| formula | space group | case | method | separation between the vanadium atom and each of its 3 nearest oxygen atoms [Å] | harmonic vanadium–oxygen stretch constant for the 3 closest oxygen atoms [eV/Å²] | V–O distance (4th nearest O atom) [Å] | spring constant along the line from vanadium to the 4th closest oxygen atom [eV/Å²] | V–O distance (5th nearest O atom) [Å] | spring constant along the line from vanadium to the 5th closest oxygen atom [eV/Å²] |
|---|---|---|---|---|---|---|---|---|---|
| ZnInGaO4 | R3m, No. 160 | vanadium substituting for Zn, ordered model, q = +1, spin moment 2 μB | r²SCAN | 1.93 | 10.0 | 1.99 | 5.5 | 2.21 | 0.8 |